Relaxed structures from a DFT study of Cr on Si's site at the Lomer edge dislocation in Si (Fd-3m)

They can include metastable forms and reference structures, such as a clean host or a free molecule. Learned potentials proposed many of the starting structures, and made any amorphous part.

The defect in the dipole's cell (CrSi559, charge +1, net moment 3 μB), relaxed in r2SCAN:
560
Lattice="19.118 -19.3038 -1.9265 19.1181 19.3038 1.9234 0 0 15.3992" pbc="T T T"
Si 19.193 -17.246 -0.002
Si 21.21 -15.862 -0.002
Si 17.38 -15.84 -0.003
Si 15.896 -11.673 -0.003
Si 19.628 -11.733 -0.003
Si 23.468 -11.726 -0.002
Si 12.12 -11.561 -0.004
Si 25.449 -10.363 -0.002
Si 14.047 -10.292 -0.002
Si 17.786 -10.307 -0.003
Si 21.551 -10.337 -0.003
Si 8.273 -6.468 0
Si 12.114 -6.468 -0.001
Si 15.83 -6.298 -0.002
Si 19.547 -6.166 -0.004
Si 23.412 -6.148 -0.003
Si 27.365 -6.033 -0.003
Si 31.289 -6.047 -0.002
Si 10.195 -5.232 0
Si 6.49 -5.017 0.001
Si 13.901 -5.015 -0.001
Si 17.589 -4.799 -0.003
Si 21.419 -4.774 -0.003
Si 25.31 -4.726 -0.003
Si 33.344 -4.741 -0.002
Si 29.339 -4.585 -0.002
Si 9.003 -1.237 0
Si 11.385 -1.238 0.001
Si 5.41 -0.76 0
Si 14.981 -0.754 -0.001
Si 26.823 -0.768 0.001
Si 1.54 -0.705 0
Si 18.878 -0.673 -0.003
Si 35.904 -0.666 -0.003
Si 31.96 -0.556 -0.003
Si 22.887 -0.439 -0.005
Si 18.846 -18.589 1.924
Si 17.577 -14.483 1.922
Si 21.393 -14.491 1.922
Si 19.528 -13.102 1.922
Si 23.393 -13.129 1.922
Si 15.826 -12.986 1.923
Si 10.19 -9.013 1.923
Si 14.049 -9.007 1.922
Si 17.79 -8.968 1.921
Si 21.556 -8.943 1.921
Si 25.452 -8.927 1.922
Si 29.316 -8.927 1.923
Si 8.262 -7.743 1.925
Si 12.126 -7.744 1.924
Si 15.897 -7.614 1.922
Si 23.475 -7.556 1.92
Si 19.637 -7.542 1.919
Si 27.383 -7.481 1.922
Si 10.196 -3.987 1.925
Si 6.585 -3.716 1.925
Si 13.807 -3.714 1.924
Si 17.402 -3.438 1.918
Si 21.266 -3.37 1.898
Si 25.203 -3.33 1.926
Si 33.476 -3.345 1.924
Si 8.507 -2.472 1.924
Si 11.884 -2.47 1.925
Si 4.987 -2.092 1.925
Si 15.408 -2.087 1.923
Si 19.223 -2.027 1.915
Si 35.574 -2.02 1.922
Si 23.13 -1.936 1.876
Si 31.582 -1.906 1.928
Si 7.934 1.901 1.925
Si 12.441 1.9 1.924
Si 3.934 2.027 1.925
Si 16.436 2.029 1.924
Si 20.282 2.076 1.922
Si 23.955 2.105 1.886
Si 34.51 2.099 1.92
Si 27.59 2.42 1.895
Si 30.99 2.481 1.923
Si 10.187 3.116 1.924
Si 6.039 3.349 1.924
Si 14.334 3.348 1.925
Si 18.273 3.449 1.927
Si 22.067 3.52 1.949
Si 25.65 3.661 1.899
Si 32.915 3.727 1.922
Si 29.272 3.965 1.908
Si 8.256 7.488 1.924
Si 12.129 7.485 1.924
Si 16.034 7.574 1.925
Si 19.868 7.576 1.927
Si 23.608 7.623 1.922
Si 27.371 7.741 1.919
Si 10.194 8.928 1.924
Si 14.057 8.935 1.925
Si 17.948 8.967 1.926
Si 21.721 8.988 1.925
Si 25.454 9.012 1.923
Si 29.308 9.01 1.922
Si 23.682 12.999 1.924
Si 16.116 13.138 1.924
Si 19.979 13.112 1.924
Si 18.115 14.5 1.924
Si 21.929 14.493 1.924
Si 29.371 -3.164 1.957
Si 27.171 -1.976 1.959
Si 19.198 -17.246 3.848
Si 21.213 -15.861 3.848
Si 17.388 -15.839 3.847
Si 15.897 -11.673 3.847
Si 19.629 -11.732 3.846
Si 23.468 -11.726 3.847
Si 12.119 -11.565 3.842
Si 25.448 -10.363 3.847
Si 14.046 -10.295 3.845
Si 17.786 -10.307 3.846
Si 21.551 -10.336 3.846
Si 8.273 -6.468 3.85
Si 12.113 -6.47 3.849
Si 15.83 -6.299 3.846
Si 19.549 -6.162 3.836
Si 23.404 -6.155 3.846
Si 10.195 -5.233 3.85
Si 13.9 -5.017 3.849
Si 17.588 -4.799 3.843
Si 21.421 -4.764 3.827
Si 25.301 -4.737 3.844
Si 33.343 -4.741 3.849
Si 9.002 -1.237 3.849
Si 5.409 -0.76 3.85
Si 14.973 -0.758 3.847
Si 1.54 -0.705 3.85
Si 18.85 -0.696 3.844
Si 22.73 -0.658 3.839
Si 35.904 -0.665 3.846
Si 26.677 -0.561 3.825
Si 31.964 -0.547 3.847
Si 7.542 0.551 3.85
Si 12.839 0.552 3.849
Si 3.601 0.673 3.85
Si 16.785 0.676 3.847
Si 20.667 0.725 3.84
Si 24.533 0.785 3.809
Si 34.094 0.767 3.847
Si 28.12 1.237 3.843
Si 30.501 1.24 3.845
Si 10.19 4.576 3.849
Si 6.167 4.746 3.849
Si 25.599 4.992 3.824
Si 33.017 5.027 3.846
Si 29.297 5.219 3.833
Si 8.228 6.04 3.849
Si 12.151 6.038 3.85
Si 23.685 6.304 3.843
Si 27.381 6.458 3.838
Si 31.222 6.461 3.84
Si 21.723 10.324 3.849
Si 25.454 10.296 3.848
Si 19.879 11.745 3.85
Si 23.612 11.686 3.849
Si 22.12 15.849 3.849
Si 18.297 15.871 3.849
Si 20.31 17.255 3.848
Si 31.295 -6.058 3.861
Si 27.362 -6.039 3.85
Si 6.491 -5.017 3.85
Si 29.346 -4.609 3.867
Si 11.383 -1.239 3.85
Si 14.212 4.745 3.85
Si 18.1 4.816 3.853
Si 21.894 4.85 3.872
Si 16.102 6.173 3.851
Si 19.954 6.22 3.861
Si 14.062 10.367 3.85
Si 17.954 10.354 3.851
Si 16.038 11.738 3.85
Si 12.139 11.814 3.851
Si 18.847 -18.589 5.773
Si 17.579 -14.482 5.772
Si 21.393 -14.49 5.772
Si 19.53 -13.1 5.772
Si 23.393 -13.129 5.772
Si 15.828 -12.986 5.773
Si 10.187 -9.019 5.773
Si 14.046 -9.01 5.772
Si 17.791 -8.965 5.768
Si 21.553 -8.945 5.771
Si 25.45 -8.929 5.773
Si 29.315 -8.928 5.774
Si 8.262 -7.744 5.775
Si 12.123 -7.748 5.774
Si 15.894 -7.615 5.771
Si 23.471 -7.559 5.771
Si 19.638 -7.537 5.764
Si 27.379 -7.484 5.774
Si 10.192 -3.987 5.774
Si 6.583 -3.715 5.775
Si 13.801 -3.716 5.773
Si 17.387 -3.446 5.77
Si 21.222 -3.418 5.767
Si 25.17 -3.34 5.769
Si 33.465 -3.341 5.772
Si 29.322 -3.119 5.771
Si 8.505 -2.471 5.774
Si 11.88 -2.471 5.775
Si 4.985 -2.092 5.775
Si 15.4 -2.089 5.773
Si 19.204 -2.038 5.77
Si 23.07 -2.006 5.768
Si 35.569 -2.017 5.772
Si 27.064 -1.893 5.766
Si 31.569 -1.896 5.772
Si 7.936 1.9 5.774
Si 12.445 1.9 5.774
Si 3.936 2.026 5.774
Si 16.448 2.026 5.773
Si 20.308 2.056 5.771
Si 24.111 2.093 5.76
Si 34.521 2.101 5.771
Si 27.623 2.47 5.769
Si 31.002 2.476 5.769
Si 10.19 3.115 5.774
Si 6.041 3.349 5.774
Si 14.341 3.346 5.774
Si 18.293 3.44 5.774
Si 22.125 3.463 5.771
Si 25.707 3.721 5.768
Si 32.923 3.724 5.77
Si 29.311 3.988 5.769
Si 8.256 7.488 5.774
Si 12.129 7.485 5.775
Si 16.035 7.573 5.776
Si 19.867 7.578 5.783
Si 23.613 7.619 5.769
Si 27.371 7.736 5.766
Si 10.194 8.928 5.775
Si 14.057 8.934 5.776
Si 17.947 8.968 5.779
Si 21.725 8.985 5.773
Si 25.457 9.011 5.773
Si 29.308 9.006 5.769
Si 23.682 12.999 5.774
Si 16.115 13.14 5.775
Si 19.979 13.113 5.775
Si 18.115 14.5 5.774
Si 21.929 14.493 5.774
Si 19.198 -17.246 7.698
Si 21.213 -15.861 7.697
Si 17.387 -15.839 7.697
Si 15.899 -11.67 7.697
Si 19.627 -11.732 7.697
Si 23.467 -11.726 7.697
Si 12.12 -11.564 7.703
Si 25.447 -10.364 7.697
Si 14.047 -10.293 7.701
Si 17.789 -10.301 7.697
Si 21.55 -10.336 7.697
Si 8.271 -6.468 7.699
Si 12.111 -6.471 7.698
Si 15.825 -6.302 7.696
Si 19.536 -6.177 7.696
Si 23.4 -6.158 7.696
Si 27.355 -6.034 7.697
Si 31.28 -6.039 7.697
Si 10.193 -5.233 7.699
Si 6.49 -5.017 7.7
Si 13.897 -5.017 7.698
Si 17.582 -4.802 7.697
Si 21.404 -4.789 7.696
Si 25.294 -4.734 7.697
Si 33.338 -4.738 7.697
Si 29.318 -4.574 7.697
Si 9.001 -1.238 7.699
Si 11.382 -1.239 7.7
Si 5.409 -0.76 7.7
Si 14.973 -0.758 7.698
Si 1.54 -0.705 7.699
Si 18.848 -0.7 7.697
Si 22.728 -0.661 7.696
Si 35.904 -0.664 7.696
Si 26.67 -0.55 7.697
Si 31.962 -0.546 7.697
Si 7.542 0.551 7.699
Si 12.839 0.551 7.699
Si 3.601 0.673 7.7
Si 16.785 0.674 7.699
Si 20.667 0.717 7.698
Si 24.541 0.77 7.697
Si 34.095 0.768 7.696
Si 28.124 1.242 7.696
Si 30.506 1.244 7.696
Si 10.191 4.576 7.699
Si 6.167 4.746 7.699
Si 14.216 4.743 7.699
Si 18.11 4.808 7.698
Si 21.926 4.815 7.698
Si 25.605 5.019 7.697
Si 33.019 5.026 7.696
Si 29.311 5.233 7.696
Si 8.229 6.04 7.699
Si 12.154 6.037 7.699
Si 16.11 6.168 7.698
Si 19.974 6.199 7.699
Si 23.683 6.31 7.698
Si 27.392 6.469 7.697
Si 31.232 6.471 7.696
Si 21.727 10.321 7.699
Si 25.455 10.295 7.697
Si 14.064 10.363 7.704
Si 17.951 10.36 7.699
Si 16.035 11.741 7.7
Si 19.881 11.744 7.699
Si 23.614 11.685 7.699
Si 12.141 11.808 7.707
Si 22.118 15.849 7.699
Si 18.293 15.872 7.698
Si 20.307 17.256 7.698
Si 18.846 -18.589 9.623
Si 17.576 -14.483 9.623
Si 21.392 -14.491 9.623
Si 19.527 -13.101 9.623
Si 23.392 -13.129 9.623
Si 15.826 -12.985 9.621
Si 10.19 -9.012 9.624
Si 14.049 -9.005 9.624
Si 17.791 -8.965 9.625
Si 21.553 -8.945 9.622
Si 25.45 -8.929 9.622
Si 29.315 -8.929 9.62
Si 8.261 -7.743 9.625
Si 12.126 -7.743 9.625
Si 15.897 -7.612 9.625
Si 23.471 -7.559 9.623
Si 19.639 -7.537 9.628
Si 27.379 -7.484 9.62
Si 10.192 -3.988 9.624
Si 6.583 -3.716 9.625
Si 13.801 -3.716 9.623
Si 17.387 -3.446 9.622
Si 21.222 -3.418 9.624
Si 25.17 -3.34 9.624
Si 33.465 -3.341 9.622
Si 29.322 -3.119 9.624
Si 8.505 -2.471 9.624
Si 11.88 -2.471 9.625
Si 4.985 -2.092 9.625
Si 15.4 -2.089 9.623
Si 19.204 -2.038 9.625
Si 23.069 -2.006 9.625
Si 35.569 -2.018 9.621
Si 27.064 -1.893 9.629
Si 31.569 -1.896 9.621
Si 7.936 1.9 9.624
Si 12.445 1.9 9.624
Si 3.936 2.026 9.624
Si 16.448 2.026 9.624
Si 20.308 2.056 9.624
Si 24.11 2.093 9.632
Si 34.521 2.1 9.621
Si 27.623 2.471 9.623
Si 31.001 2.476 9.624
Si 10.189 3.115 9.624
Si 6.04 3.349 9.624
Si 14.341 3.346 9.624
Si 18.293 3.44 9.624
Si 22.125 3.464 9.626
Si 25.707 3.721 9.627
Si 32.923 3.723 9.621
Si 29.311 3.988 9.624
Si 8.255 7.486 9.624
Si 12.13 7.483 9.623
Si 16.038 7.569 9.622
Si 19.867 7.579 9.613
Si 23.614 7.619 9.626
Si 27.371 7.736 9.628
Si 10.193 8.925 9.623
Si 14.061 8.927 9.623
Si 17.947 8.968 9.618
Si 21.725 8.985 9.625
Si 25.457 9.011 9.624
Si 29.308 9.007 9.626
Si 23.681 12.999 9.623
Si 16.111 13.142 9.624
Si 19.977 13.113 9.623
Si 18.112 14.501 9.623
Si 21.927 14.493 9.623
Si 19.192 -17.246 11.548
Si 21.209 -15.862 11.547
Si 17.379 -15.84 11.547
Si 15.896 -11.672 11.547
Si 19.627 -11.732 11.548
Si 23.467 -11.726 11.547
Si 12.12 -11.56 11.549
Si 25.448 -10.363 11.548
Si 14.048 -10.292 11.549
Si 17.786 -10.307 11.548
Si 21.551 -10.336 11.548
Si 8.273 -6.468 11.549
Si 12.114 -6.468 11.549
Si 15.83 -6.297 11.549
Si 23.405 -6.154 11.548
Si 31.295 -6.058 11.534
Si 27.362 -6.039 11.544
Si 10.195 -5.232 11.55
Si 13.901 -5.015 11.55
Si 25.301 -4.737 11.549
Si 33.344 -4.743 11.544
Si 29.345 -4.609 11.528
Si 9.001 -1.238 11.549
Si 11.383 -1.239 11.55
Si 5.409 -0.76 11.549
Si 14.973 -0.758 11.548
Si 1.539 -0.705 11.549
Si 35.904 -0.665 11.546
Si 31.964 -0.547 11.546
Si 7.542 0.551 11.549
Si 12.839 0.551 11.55
Si 3.601 0.673 11.55
Si 34.094 0.767 11.545
Si 28.119 1.237 11.549
Si 30.501 1.24 11.548
Si 10.189 4.576 11.549
Si 6.166 4.746 11.549
Si 14.212 4.744 11.549
Si 18.1 4.815 11.545
Si 21.893 4.853 11.521
Si 33.017 5.027 11.544
Si 8.227 6.04 11.549
Si 12.151 6.037 11.549
Si 16.103 6.171 11.548
Si 19.953 6.222 11.536
Si 21.724 10.324 11.548
Si 25.454 10.297 11.548
Si 14.064 10.363 11.543
Si 17.954 10.354 11.546
Si 16.038 11.737 11.546
Si 19.879 11.745 11.547
Si 23.612 11.686 11.548
Si 12.142 11.808 11.54
Si 22.118 15.849 11.548
Si 18.293 15.871 11.548
Si 20.307 17.256 11.548
Si 19.55 -6.161 11.556
Si 6.49 -5.017 11.55
Si 17.589 -4.797 11.551
Si 21.422 -4.764 11.565
Si 18.85 -0.696 11.55
Si 22.729 -0.659 11.552
Si 26.676 -0.561 11.569
Si 16.784 0.676 11.551
Si 20.667 0.725 11.556
Si 24.532 0.784 11.585
Si 25.599 4.992 11.57
Si 29.296 5.219 11.559
Si 23.685 6.304 11.554
Si 27.38 6.459 11.556
Si 31.222 6.462 11.553
Si 29.371 -3.163 13.438
Si 27.17 -1.973 13.438
Si 22.062 3.525 13.446
Si 18.846 -18.59 13.473
Si 17.575 -14.483 13.472
Si 21.391 -14.491 13.472
Si 19.527 -13.102 13.472
Si 23.392 -13.129 13.472
Si 15.824 -12.987 13.472
Si 10.19 -9.012 13.473
Si 14.049 -9.006 13.473
Si 17.79 -8.968 13.472
Si 21.556 -8.943 13.473
Si 25.452 -8.927 13.472
Si 29.316 -8.927 13.471
Si 8.261 -7.742 13.475
Si 12.126 -7.743 13.474
Si 15.897 -7.613 13.473
Si 23.475 -7.556 13.474
Si 19.637 -7.541 13.474
Si 27.383 -7.481 13.472
Si 10.196 -3.987 13.474
Si 6.585 -3.715 13.475
Si 13.807 -3.713 13.474
Si 17.402 -3.438 13.475
Si 21.266 -3.37 13.493
Si 25.203 -3.33 13.467
Si 33.476 -3.346 13.47
Si 8.507 -2.471 13.475
Si 11.884 -2.47 13.475
Si 4.987 -2.092 13.475
Si 15.408 -2.086 13.474
Si 19.223 -2.027 13.481
Si 35.574 -2.02 13.471
Si 23.129 -1.937 13.516
Si 31.582 -1.906 13.466
Si 7.934 1.901 13.474
Si 12.44 1.9 13.474
Si 3.933 2.027 13.474
Si 16.435 2.029 13.474
Si 20.281 2.076 13.473
Si 23.947 2.112 13.499
Si 34.509 2.099 13.472
Si 27.588 2.419 13.498
Si 30.989 2.482 13.469
Si 10.186 3.115 13.474
Si 6.038 3.349 13.474
Si 14.333 3.348 13.474
Si 18.273 3.448 13.472
Si 25.648 3.661 13.498
Si 32.914 3.728 13.469
Si 29.27 3.965 13.485
Si 8.255 7.487 13.473
Si 12.129 7.485 13.473
Si 16.034 7.573 13.472
Si 19.867 7.577 13.47
Si 23.608 7.623 13.474
Si 27.371 7.742 13.475
Si 10.193 8.928 13.473
Si 14.056 8.934 13.472
Si 17.948 8.967 13.472
Si 21.721 8.988 13.473
Si 25.454 9.013 13.473
Si 29.308 9.01 13.473
Si 23.682 12.999 13.473
Si 16.116 13.138 13.472
Si 19.978 13.112 13.473
Si 18.115 14.5 13.473
Si 21.928 14.493 13.473
Si 7.543 0.551 15.399
Si 12.842 0.552 15.399
Si 3.601 0.673 15.399
Si 16.794 0.682 15.399
Si 20.704 0.751 15.398
Si 34.09 0.762 15.396
Cr 24.923 0.896 15.388
Si 28.131 1.134 15.397
Si 30.524 1.249 15.396
Si 10.188 4.577 15.399
Si 6.165 4.746 15.398
Si 14.21 4.745 15.399
Si 18.098 4.817 15.399
Si 21.895 4.843 15.398
Si 25.591 5.002 15.397
Si 33.013 5.026 15.395
Si 29.296 5.227 15.396
Si 8.227 6.04 15.399
Si 12.15 6.039 15.398
Si 16.101 6.174 15.399
Si 19.955 6.217 15.399
Si 23.676 6.31 15.398
Si 27.376 6.462 15.397
Si 31.223 6.466 15.396
Si 21.723 10.323 15.398
Si 25.454 10.297 15.397
Si 14.062 10.366 15.398
Si 17.954 10.354 15.398
Si 16.038 11.738 15.398
Si 19.879 11.745 15.398
Si 23.612 11.686 15.398
Si 12.139 11.814 15.396
Si 22.12 15.849 15.398
Si 18.297 15.87 15.398
Si 20.31 17.255 15.398
